DFT results

| Formula | Space group | System | Functional | Remark | Result |
|---|---|---|---|---|---|
| α-quartz SiO2 | P3221, No. 154 | silver on the silicon site, net spin 1 μB at charge -2 and 0 μB at charge -3, in a metastable form at charge -3 | r²SCAN | an unsure charge correction; such values missed their lab check | relaxation energy in charge state -2, from the equilibrium geometry of charge state -3 1.66 eV; relaxation energy in charge state -3, from the equilibrium geometry of charge state -2 1.26 eV |
| Al(CH3CH(CH2)CH3)(EtCp) adsorbed on Al-terminated NiAl(100) | - | - | rev-vdW-DF2 | this method missed its lab check; an adsorbate's ring lies on the surface, and has nearly left its metal; some starts fell apart, so it may be short-lived | ΔEf (vs. Al(s), CH4(g), H2(g)) 7.05 eV |
| H at an interstitial site near the interface between (0001)-oriented 4H-SiC and its Al2O3 overlayer | - | 0.2 Å into the amorphous Al2O3 from interface 2, the C face, (000-1), of 4H-SiC against Al2O3, bonded to 1 C at charge +1, bonded to 1 C at charge -1 | HSE06 | one site in one model; includes a wider rearrangement of the stack; not converged with the cell's size; this method missed its lab check | ε(+1/-1) − E_VBM, 4H-SiC 0.58 eV; energy of the 4H-SiC CBM above the +1/-1 transition level 2.56 eV; ε(+1/-1) − E_VBM, a-Al2O3 3.00 eV; E_CBM(a-Al2O3) − ε(+1/-1) 2.43 eV |
| amorphous phase of InGaZnO4 (270 K/ps quench) | - | Ga atom (neighbours O at 1.84 and 1.84 Å; H at 1.66 Å; nearest metal Zn at 2.71 Å; 1.34 Å from the defect) with the most spin in its sphere at an O vacancy holding one H (charge 0; as H on metal; the missing O was bonded to 1 In, 1 Ga and 1 Zn; nearest metals Ga at 1.3 Å, Zn at 2.2 Å, In at 2.3 Å, In at 3.1 Å and Ga at 3.5 Å) | r²SCAN | a learned potential made the glass; it may ionize in a larger cell; this form is never the stable one in HSE06 | s-like net spin within the atom's PAW radius 0.079 electrons; p-projected spin density integrated over the atomic PAW sphere 0.100 electrons; d contribution to the atomic spin moment inside the PAW sphere 0.009 electrons |
| ligand-exchange pathway from AlH(CH3)2 + TiCl4 to AlH(CH3)Cl + Ti(CH3)Cl3 in the gas phase | - | - | ωB97X-D3(BJ) | - | reaction entropy ΔSr (298 K, 1 bar) 12.7 J/(mol K); change in zero-point energy on reaction 0.0 kJ/mol |
| orthorhombic TiSi2 | Cmcm, No. 63 | C bound to the Ti vacancy, C next to 3 Si and 2 Ti | r2SCAN+rVV10 on rescaled r2SCAN geometries | not checked against measurements | Eb of interstitial C to the vacancy (no ZPE, Eb > 0 for attraction) 0.62 eV; C–vacancy binding energy (relative to interstitial C, positive for attraction, with r2SCAN ZPE correction) 0.61 eV |
| CHC adsorbate on the Al/Ru-terminated RuAl(110) facet | - | - | rev-vdW-DF2 | - | minimum adsorbate–surface C–Al distance 1.94 angstrom; minimum adsorbate–surface C–Ru distance 2.09 angstrom; C-C bond length of the adsorbed species 1.38 angstrom; internal C-H bond length of the adsorbate 1.09 angstrom |
| Mo at the fcc Ir Σ9 (114)[1-10] symmetric tilt GB | - | one solute atom per 1.25 nm² | r²SCAN | only its sign was checked against measurements; the parted cell's thin grains changed as it relaxed | Rice-Wang embrittlement energy per solute atom, signed negative for embrittlers and positive for cohesion enhancers, solute not redistributed after cleavage 0.70 eV; change in the Griffith work of interfacial separation due to the solute (solute left at the site where cleavage finds it) 0.09 J/m² |
| cubic Y2O3 | Ia-3, No. 206 | germanium on the yttrium site adjacent to nitrogen on the oxygen site, charge -1, spin 1/2, on the Y site with 6 O at a mean 2.28 Å, about C1 symmetry, nucleus: O with 1 Ge at 1.91 Å and 3 Y at 2.32 to 2.40 Å, 1.91 Å from the atom with the most spin | HSE06 | this charge is never the stable one | smallest-magnitude principal value of the ¹⁷O hyperfine tensor -46.8 MHz; ¹⁷O HFC principal value Aii (second largest in magnitude) -47.0 MHz; largest-magnitude principal value of the ¹⁷O hyperfine tensor -84.3 MHz; core-polarization contribution to the ¹⁷O isotropic hyperfine coupling constant 9.26 MHz |
| HfZrO4 | Pc, No. 7 | interstitial oxygen, net spin 1 μB at charge -1 and 0 μB at charge -2 | DD-r2SCAN | one charge is never the lowest (negative U); the host also self-traps holes; from an extrapolated curve; such barriers missed their lab check, and real ones can be far lower | ΔEb for hole capture, q = -2 (classical, from potential energy curves along the configuration coordinate) 0.09 eV |
| Zn at the Σ13(431)[-111] symmetric tilt GB in bcc Mo | - | substituting for Mo, 3.95 solute atoms per nm² | r²SCAN | - | shortest zinc-molybdenum distance 2.48 angstrom; shortest Zn–Zn interatomic distance 2.73 angstrom; net Bader charge of the Zn solute atom -0.38 e; change in grain boundary normal expansion with respect to the clean boundary -0.10 angstrom |
| monoclinic BiSbTe3 | P2/m, No. 10 | calcium on the bismuth site, an ordered alloy | DD-RSH-CAM | - | Ca–Te nearest-neighbour bond length for charge -1 3.13 angstrom; Ca displacement from the ideal lattice site, charge state -1 0.11 angstrom |
| interstitial O atom in the vicinity of the a-HfO2/a-In3GaZn2O8 interface | - | 5.4 Å into the amorphous In3GaZn2O8 from interface 2, bonded to 2 O at charge +2, bonded to 2 In + 1 Zn at charge -2 | TASK | one site in one model; includes a wider rearrangement of the stack; the defect moves or rebonds away from this site; not converged with the cell's size; its depth differs with its charge; the same calculation in HSE06 missed its lab check | U_eff (q = 0) 0.69 eV; U_eff (q = -1) 0.06 eV |
| diamond cubic Si | Fd-3m | Au on Si's site next to interstitial Li, charge 0, spin 1, about C3v symmetry, nucleus: Au with 4 Si at 2.36 to 2.45 Å and 1 Li at 2.48 Å, part of the defect and with the most spin | PBEsol on HSE06 geometries | the ground state is unsure | Voronoi atomic spin population ρ 0.288 electrons |
| fluorine substituting for oxygen in amorphous indium gallium zinc oxide (In:Ga:Zn = 10:1:1) | - | at an O site originally bonded to Ga at 1.86 Å, Ga at 1.87 Å, Zn at 1.97 Å, Fermi level at the conduction band minimum, against ½F2 and ½O2 | r²SCAN | a learned potential made the glass; not checked against measurements; one site in one model; includes a lasting rearrangement of the glass | energy of formation for charge state +1 -1.75 eV |
| amorphous indium zinc oxide with an atomic In:Zn ratio of 1:1 | - | In atom (bonded to 5 O at 2.14 to 2.24 Å), defect-free, quenched sample 7 | LAK on r2SCAN geometries | such values missed their lab check, which had only other elements; a learned potential made the glass | ¹¹⁵In quadrupolar coupling constant C_Q 227 MHz |
| a single Ru adatom at an A step (with a square microfacet) of Pd(111) | - | - | transition-state theory on r2SCAN+rVV10 with PBEsol's prefactor | this method missed its lab check on barriers; the adatom is metastable, as it's lower once it enters or rearranges the surface; the slab's magnetism may be an artefact; only a scale, as the barrier is under 3 kT | single-path rate of terrace migration by hopping at 100 °C 1.9e+11 s⁻¹; single-path rate of terrace migration by hopping at 250 °C 3.9e+11 s⁻¹; single-path rate of terrace migration by hopping at 400 °C 5.9e+11 s⁻¹ |
| strontium and tin co-doped zinc blende AlN, 12.5 at.% Sr and 12.5 at.% Sn on the cation sublattice | - | stress-free, one quasi-random Al36Sr6Sn6N48 cell | r²SCAN | the same calculation in HSE06 missed its lab check | calculated band gap Eg (counting any defect levels) 1.51 eV |
| WSSe bilayer undergoing AbA BcB → AbA CaC interlayer sliding, layers S-W-Se (lower) and Se-W-S (upper) counted from the bottom | - | at +2% biaxial strain, sites lettered from the bottom, anions in capitals | r2SCAN+rVV10 | this method missed its lab check | Frenkel–Kontorova width of a shear-type domain wall 4.36 nm |
| tetragonal MgZnSe2 | P-4m2, No. 115 | arsenic on the selenium site, an ordered alloy, with the pure elements as reservoirs | r2SCAN+rVV10 with HSE06 band edges | not checked against measurements | energy of defect formation with the Fermi level at the gap centre 2.38 eV; q minimizing the formation energy E_f(q) at EF = Eg/2 above the VBM -1 e |
| isolated Ir adatom on Os(0001) at an A step (square microfacet) | - | - | transition-state theory on PBEsol with r2SCAN+rVV10's prefactor | the same calculation in r2SCAN+rVV10 missed its lab check on barriers | per-path rate constant for hopping along the foot of the step at 25 °C 1.8e-13 s⁻¹; per-path rate constant for hopping along the foot of the step at 100 °C 2.4e-08 s⁻¹; per-path rate constant for hopping along the foot of the step at 250 °C 0.016 s⁻¹; per-path rate constant for hopping along the foot of the step at 400 °C 28 s⁻¹ |
| monoclinic HfO2(001) sandwiched between TaN(001) electrodes | - | N atom (bonded to 1 Ta at 1.97 Å and 2 Hf at 2.02 to 2.08 Å; 0.2 Å from the defect's centre; 1.9 Å into the monoclinic HfO2(001) from the electrode's outer plane) at an O vacancy (2.0 Å into the monoclinic HfO2(001) from the electrode's outer plane) in a stack | PBEsol ΔSCF on r2SCAN geometries | atoms' shifts narrowly missed their lab check; one small model of the interface; the stack has a lower, rebuilt form; atoms move off their sites | N 1s BE (vs. EF, calibrated to one measured line) 396.82 eV; N 1s core-level shift relative to the mean binding energy inside the defect-free electrode -1.19 eV; N 1s core-level shift in the initial-state approximation, relative to the average for atoms inside the electrode in the absence of the defect -1.41 eV; N 1s CLS, final-state part (ref. electrode interior mean, no defect) 0.22 eV |
| amorphous In-Ga-Zn oxide (In:Ga:Zn = 2:1:1) | - | Zn atom (bonded to 4 O; 3.00 Å from the defect) at an O vacancy with one H 2.2 Å away (charge -1; as H on metal; the missing O was bonded to 1 In and 2 Ga; the metals nearest to the vacant site are Ga at 1.0 Å, Ga at 1.8 Å, In at 2.7 Å, In at 3.0 Å and Zn at 3.4 Å) | r²SCAN | such values missed their lab check; a learned potential made the glass; metals trap two of the electrons, and in HSE06 such forms are almost never as stable as charge +1 | zinc-67 quadrupolar coupling C_Q -13.6 MHz; quadrupole asymmetry parameter η 0.39 |
| NaCl-type ZnO with Zr on 2.08% of cation sites, compensated by 2.08% cation-site vacancies | - | stress-free, one quasi-random Zn46ZrO48 cell | r2SCAN+rVV10 | - | effective coordination number of zinc 5.9; mean Zn bond length 2.126 angstrom; effective coordination number of zirconium 5.9; mean Zr bond length 2.098 angstrom; effective coordination number of oxygen 5.8; mean O bond length 2.125 angstrom |
| tetragonal IrO2 | P42/mnm, No. 136 | solute In atoms, rich limits set by the pure elements or spontaneous vacancies, ignoring other compounds | optB86b-vdW on r2SCAN geometries | not checked against measurements; this route is in doubt | activation energy for interstitial diffusion at equilibrium under Ir-rich conditions, referenced to the most stable site 5.82 eV; activation energy for interstitial diffusion at equilibrium under O-rich conditions, referenced to the most stable site 8.66 eV |
| non-crystalline In–Ga–Zn oxide with [In]:[Ga]:[Zn] = 4:2:3 | - | In atom (bonded to 4 O; to 5 O without the defect; 2.52 Å from the defect) at an O vacancy with one H 2.8 Å away (charge -1; as H on metal; the missing O was bonded to 3 In; the metals nearest to the vacant site are In at 1.9 Å, In at 2.0 Å, In at 2.5 Å, In at 3.1 Å and In at 3.2 Å) | r²SCAN | such values missed their lab check, which had only other elements; a learned potential made the glass; metals trap two of the electrons, and in HSE06 such forms are almost never as stable as charge +1 | ¹¹⁵In quadrupolar coupling constant C_Q 255 MHz; quadrupole asymmetry parameter η 0.43 |
| 4H-SiC | P63mc | Ge on Si's site next to a vacancy of C, in its lowest form at each charge | HSE06 | not checked against measurements | lowest principal value of the elastic dipole tensor for q = +1, EF = E_VBM (positive = expansive) -4.0 eV; median eigenvalue of Pij for q = +1 and EF = Ev (positive = lattice expansion) -1.2 eV; maximum principal elastic dipole, charge +1, EF − E_VBM = 0 (positive for expansion) 9.5 eV |
| Ga2O3 (amorphous) | - | O atom (bonded to 3 Ga; 2.78 Å from the defect) at an O vacancy (charge 0; the missing O was bonded to 3 Ga; nearest metals Ga at 1.4 Å, Ga at 1.6 Å, Ga at 2.3 Å, Ga at 3.1 Å and Ga at 3.6 Å) | r²SCAN | not checked against measurements; a learned potential made the glass; with the core hole its sign may differ | initial-state O 1s core-level binding energy shift relative to the O average in the defect-free film -0.02 eV; change in the atom's initial-state O 1s binding energy on introducing the defect 0.13 eV |
| zinc-blende-phase Zn0.67Mg0.33O alloyed with S on 8.33% of the anion sublattice | - | stress-free, one quasi-random Zn32Mg16O44S4 cell | r2SCAN+rVV10 | - | effective coordination number of sulfur 4.0; mean S bond length 2.261 angstrom |
| a Si vacancy near the interface of SiO2 on 4H-SiC(1-100) | - | 1.1 Å into the 4H-SiC from interface 2, at a site bonded to 3 C + 1 O | HISS | one site in one model; a metastable level in HSE06; the defect moves or rebonds away from this site; includes a wider rearrangement of the stack; its rebonding leaves an atom further out short of a bond; a broken-symmetry spin state; the same calculation in HSE06 missed its lab check | ε(0/-1) − E_VBM, 4H-SiC 2.64 eV |
| wz-AlN containing Mg and Hf at overall cation-site fractions of 12.5% and 12.5%, with both dopants limited to every other (0001) cation layer | - | stress-free, Al36Mg6Hf6N48 cell, lowest unconstrained path found for polarization reversal in 48 formula units | r2SCAN+rVV10 | not checked against measurements | polarization switching barrier 76.3 meV per formula unit |
| amorphous gallium zinc oxide with an atomic Ga:Zn ratio of 2:1 | - | Zn atom (bonded to 4 O; 3.13 Å from the defect) at interstitial H (charge -1; as H on metal; nearest metals Ga at 1.6 Å, Ga at 2.7 Å, Zn at 3.0 Å, Zn at 3.0 Å and Ga at 3.1 Å) | LAK on r2SCAN geometries | such values missed their lab check; a learned potential made the glass; usually not the lowest form at this charge | zinc-67 quadrupolar coupling C_Q -22.6 MHz |